ZnAlGaSe3Te (P1, #1) was studied in HSE (remark: doubtful: it includes the strain energy of another functional's geometry), where its energy of mixing from ZnAl2Se3Te and ZnGa2Se3Te in the P1 structure equals 0.935 meV/atom.